[RPBE] Nb_2 cluster on the clean Ti-terminated TiN(111) surface, best structure from the search, no reaction with the substrate (remark: the same calculation in r2SCAN+rVV10 missed its lab check; the program warned about an electronic state; the slab's magnetism may be an artefact): binding energy per atom against isolated adatoms (positive if bound) = 0.57 eV, energy to detach one atom as an isolated adatom = 1.14 eV, energy per atom relative to the bulk metal = 0.80 eV, binding energy per atom against free atoms (positive if bound) = 5.58 eV
[DFT (PBEsol)] 5-atom iron cluster on the (111) surface of rhodium, best structure from the search, no reaction with the substrate (remark: the same calculation in r2SCAN+rVV10 missed its lab check; its magnetic state differs between methods): binding energy per atom against isolated adatoms (positive if bound) = 0.31 eV, energy to detach one atom as an isolated adatom = 0.52 eV, energy per atom relative to the bulk metal = 0.65 eV, binding energy per atom against free atoms (positive if bound) = 5.00 eV, energy to split into adsorbed clusters of 3 and 2 atoms = 0.79 eV
[r2SCAN+rVV10] Pd5 adsorbed on clean wurtzite ZnO(101̄0), best structure from the search, no reaction with the substrate (remark: this method missed its lab check): binding energy per atom against isolated adatoms (positive if bound) = 0.90 eV, energy to detach one atom as an isolated adatom = 1.26 eV, binding energy per atom against free atoms (positive if bound) = 3.12 eV, energy to split into adsorbed clusters of 3 and 2 atoms = 1.80 eV
[r2SCAN+rVV10] Mo_3 cluster on the bare buckled-dimer Si(100) surface in its p(2×2) cell, best structure from the search, no reaction with the substrate (remark: this method missed its lab check; may include a change of the surface itself; an atom lies within the surface; the intact adatom is only metastable; rests on an intact structure that is metastable against reacting with the surface): binding energy per atom against isolated adatoms (positive if bound) = 0.42 eV, energy to detach one atom as an isolated adatom = 0.33 eV